| Compound | Case | Theory | Remark | NQCC C_Q for ¹⁷O [MHz] | η_Q |
|---|---|---|---|---|---|
| InGaZnO₄ in a low-density amorphous state at 5.24 g/cm³ | O atom (bonded to 2 In and 1 Ga at 1.84 to 2.22 Å), defect-free, quenched sample 4 | r2SCAN | such values missed their lab check; a learned potential made the glass | 5.92 | 0.47 |